DFT results

Q: What does LAK give for tetragonal CaPt2Ge2 (calcium platinum germanide) (space group #129) (remark: not checked against measurements; the lattice has imaginary phonons at 295 K in one or more functionals)?
A: The AFS (sum of spin-up and spin-down) is 21.9 Å⁻², the vF (Fermi-surface average) is 6.77 ×10⁵ m/s and the N(EF) is 0.387 states/(eV atom).